## RuCoNiAl3 (#99), (001) biaxial strain, ε = -2%
r2SCAN+rVV10 results
average volume per atom: 11.8 Å³/atom